Crystal  Symmetry  Case  Functional  Remark  ν$_{res}$ for phonon scattering [THz]
zinc-blende BP  F-43m  La on B's site, neutral, La relaxed off the site  HSE06 (partly with r2SCAN force constants) + T-matrix  not checked against measurements; from a small supercell, whose images affect the defect strongly; rough, as an atom is too loosely held to be harmonic; the force constants are rough  1.3
4H-SiC  -  interstitial Ni atom, polytype 4H, charge state 0  HSE06 (partly with r2SCAN force constants) + T-matrix  not checked against measurements; from a small supercell, whose images affect the defect strongly  4.9
wurtzite AlN  -  Fe incorporated on the Al sublattice, uncharged, 5 unpaired e⁻  PBEsol (partly with r2SCAN force constants) + T-matrix  not checked against measurements; leaves out scattering by the defect's spin or reorientation  5.5
BN  F$\bar{4}$3m  interstitial As atom, in the q = -1 charge state  r2SCAN + T-matrix  not checked against measurements; the defect's scattering is probably a little low; a weak resonance can come from the cell's size  7.8
rutile SnO$_2$  -  Ta incorporated on the Sn sublattice, in the q = +1 charge state  HSE06 (partly with r2SCAN force constants) + T-matrix  not checked against measurements; the defect's scattering is probably a little low; a weak resonance can come from the cell's size  2.5
wurtzite BeO  P63mc  F on O's site, charge +1  PBEsol (partly with r2SCAN force constants) + T-matrix  not checked against measurements; the defect's scattering is probably a little low; a weak resonance can come from the cell's size  7.3
zinc-blende GaAs  -  Au incorporated on the Ga sublattice, in the q = -2 charge state  r2SCAN + T-matrix  not checked against measurements; the defect's scattering is probably a little low; a weak resonance can come from the cell's size  1.2
β-Si$_3$N$_4$  -  H incorporated on the N sublattice, site: N, Wyckoff 2c (3-fold axis), charge state: +2  PBEsol (partly with r2SCAN force constants) + T-matrix  not checked against measurements; the defect's scattering is probably a little low; a weak resonance can come from the cell's size; this method makes the pure crystal's conductivity far too high; rough, as a distortion around the defect is nearly unstable  3.6